Computed values

According to r2SCAN+rVV10, orthorhombic GaNO2Zn2 (Cmc21) has a formation enthalpy of -1.34 eV per atom.
According to r²SCAN, orthorhombic CTaV3 (212) (Pnma) has an E_surf of 3.10 J/m^2.
According to r2SCAN+rVV10, the neutral V_{Te} defect in tetragonal Dy2PbTe (I41/amd) (under tellurium-rich conditions) has an energy of formation of 4.60 eV.
According to r²SCAN, cubic IrTi6Zn (201) (Pm-3) has an E_surf of 2.14 J/m^2.
According to r²SCAN, SrNi2Ge (P63/mmc) has a bulk modulus of 81 GPa.
According to r²SCAN, the (11-1) surface of Pd7In5 (C2/m) has an E_surf of 1.02 J/m^2.
At the r²SCAN level, rhombohedral Au3Ga3Li (21-31) (R-3) shows an E_surf of 0.81 J/m^2.
At the r2SCAN+rVV10 level, triclinic Cd3Hg8Te12Ti (P1) shows a cell volume per atom of 34.5 Å³/atom.
At the r²SCAN level, tetragonal Fe2Si2Th (I4/mmm) (ISPIN = 1) shows a density ρ of 8.54 g cm⁻³, an E_coh per atom of 5.43 eV per atom and a density of states at the Fermi level of 0.65 per eV per atom.
At the r²SCAN level, rhombohedral Al10Ba7 (0001) (R-3m) shows a workfunction of 2.06 eV.
At the r²SCAN level, beta-Cu2O7V2 (11-1) shows an E_surf of 0.58 J/m^2.
According to r²SCAN, ErInO3 (P63cm) has a density ρ of 8.01 g cm⁻³ and a ΔE vs. competing phases of 15 meV/atom.
At the r²SCAN level, rhombohedral AgLi3Zn (0001) (R3m) shows an E_surf of 0.62 J/m^2.
According to r2SCAN+rVV10, Cu2ZnSiSe2S2 (C2) has a modulus of elasticity in shear of 34 GPa and a modulus of elasticity of 91 GPa.
At the r2SCAN+rVV10 level, rhombohedral Ge4Sn2Te7 (0001) (R-3m) shows a workfunction of 5.09 eV.
According to HSE, (NO2)SbF6 (Cmmm) has a computed E_gap of 5.76 eV.
According to an optimally tuned hybrid with spin-orbit coupling, CsZnInSe3 (Cmcm) has a computed E_gap of 2.33 eV.
According to HSE06+D3, Zr3Te4S2 (P3m1) has a cell volume per atom of 25.9 Å³/atom.
According to r²SCAN, interstitial Ni in Gd3Ga5O12 (Ia-3d) (remark: with the framework broken) has a binding energy E_b of one inserted Ni atom of -3.53 eV.
According to r²SCAN, orthorhombic Ge3LiP3 (Pbam) has a modulus of elasticity in shear of 24 GPa and a modulus of elasticity of 59 GPa.
At the r²SCAN level, rhombohedral Nb3O24P6W (R3) shows a formation enthalpy of -2.51 eV per atom.
At the the study of doping limits (r2SCAN+rVV10, against HSE06's band edges) level, rhombohedral CdInSbTe (R3m) shows an n-type dopability limit below the conduction-band minimum (CBM) of -0.26 eV.
According to r²SCAN, orthorhombic La5Sb4Te (010) (Immm) (remark: on (010), next to La) has an activation barrier E_a for CO2(ads) dissociation calculated with the r2SCAN functional of 1.28 eV, an activation barrier E_a for dissociative adsorption of CO2(g) calculated with the r2SCAN functional of 0.137 eV, an energy of dissociatively adsorbed CO2 with adjacent fragments, using the r²SCAN functional of -0.50 eV and an energy of the CO2 dissociation transition state with the r2SCAN functional of 0.14 eV.
At the r²SCAN level, rhombohedral GeSY2 (R-3m) shows a magnetic moment per atom of 0.00 μ_B/atom.
According to r²SCAN, orthorhombic B4Mn2Ta (Immm) has a maximum on-site magnetic moment of 2.35 μB, a net magnetization of 0.88 T, an absolute DOS spin polarization at E_F of 20 % and an energy advantage of parallel spin alignment over the best alternative arrangement of 61 meV per magnetic atom.
At the G0W0 from r2SCAN level, tetragonal K3O8Ta (I-42m) shows a computed difference between the direct and fundamental G0W0 band gaps without excitonic effects of 0.16 eV.
According to r²SCAN, tetragonal Ba3F2In2O5 (I4/mmm) has a density ρ of 6.29 g cm⁻³, a ΔE vs. competing phases of 10 meV/atom and an E_coh per atom of 5.03 eV per atom.
At the r²SCAN level, monoclinic B2O5SrZn (C2) shows a computed E_gap of 4.25 eV.
According to r2SCAN+rVV10, monoclinic GeNa2Se3 (100) (P21/c) has an E_surf of 0.25 J/m^2.
At the r2SCAN+rVV10 level, the (101) surface of CuHg2BSe4 (I-42m) shows an E_surf of 0.40 J/m^2.
According to r2SCAN, against HSE06's band edges, the Na_{Ca} defect in rankinite (Ca3O7Si2) has a distance of the deepest charge transition level from the closer band edge of 1.57 eV, an acceptor level position above E_v of 1.57 eV, a classical carrier capture barrier ΔE_b of 1.74 eV and a peak position of the acceptor luminescence band of 3.16 eV.
At the r2SCAN0 level, cubic F6HfSn (Fm-3m) shows a computed E_gap of 6.76 eV.